Calculated properties

Formula & Symmetry & Case & Method & Remark & Result & observed \\
\hline
CaB$_{2}$S$_{4}$ & I4/m, No. 87 & - & PBEsol & - & bulk modulus 35 GPa & - \\
CaCoPtSi2 & I-4m2 & - & LDA & - & magnetic moment 0.1 μB/atom & - \\
Mn$_{2}$CoPb & F$\bar{4}$3m, No. 216 & constrained to the Mn$_{2}$CoGe lattice & PBEsol & - & magnetic moment 0.8 μB/atom & - \\
Cd$_{3}$Hg$_{2}$Se$_{4}$Te & R3m, No. 160 & - & r2SCAN & - & density 6.471 g/cm³; mean distance to the nearest neighbour 2.675 Å; lattice constant a 4.413 Å; lattice constant c 53.95 Å; mean distance from the Hg site to its 4 nearest neighbours 2.708 Å & - \\
Ni2Al3 & I4/mmm & - & rMS-RPBEl & - & formation energy -0.5 eV/atom & Ni2Al3 (P-3m1): formation enthalpy -67.5 kcal/mol, or -0.585 eV/atom (298 K) \\
Ca$_{2}$CdSb$_{2}$ & Cmc2$_{1}$, No. 36 & - & HSE06 & - & calculated smallest direct gap 1.169 eV & - \\
FePd$_{7}$ & Fm$\bar{3}$m, No. 225 & - & r2SCAN & without LO-TO splitting & highest zone-center phonon 237 cm-1 & - \\
Cs2CaZn2S4 & C2/m & - & PBEsol & - & volume 26 Å³/atom & - \\
Y$_{7}$LuC$_{3}$N & R3m, No. 160 & pressurized to 3 GPa & r2SCAN & - & change in volume -3.791 % & - \\
MgIrF$_{6}$ & R$\bar{3}$, No. 148 & - & SevenNet-0 (machine-learned potential) & - & volume 14 Å³/atom & - \\
BaYPt$_{4}$ & F$\bar{4}$3m, No. 216 & - & MACE-MPA-0 (machine-learned potential) & without LO-TO splitting & highest zone-center phonon 185 cm-1 & - \\
InGaB$_{2}$N$_{4}$ & I$\bar{4}$2m, No. 121 & - & HSE06 & - & elastic Debye temperature 790.4 K & - \\
SrAsH & R3m, No. 160 & (0001) plane strained biaxially by +1.5% & HSE06 & - & calculated band gap 1.4 eV & - \\
Na$_{2}$MnF$_{6}$ & P$\bar{3}$1m, No. 162 & - & HSE06 & doubtful & electron effective mass 3.34 m_e & - \\
TaMo$_{2}$Pt$_{2}$Al$_{4}$ & C222, No. 21 & pressurized to 4 GPa & LDA & - & density of states within about 0.2 eV of the Fermi level 0.783 states/eV per atom & - \\
BaPd$_{2}$Sb$_{2}$ & I4/mmm, No. 139 & uniaxial strain ε = +3.6% along [100] & r2SCAN & - & lattice constant c 10.96 Å; density 7.768 g/cm³; mean distance to the nearest neighbour 2.864 Å; shortest distance from Pd to its first shell of neighbours 2.683 Å; longest distance from Pd to its first shell of neighbours 2.733 Å; mean transverse strain -0.982 % & unstrained BaPd2Sb2 (ThCr2Si2 type, I4/mmm): a = 4.725, c = 10.772 Å \\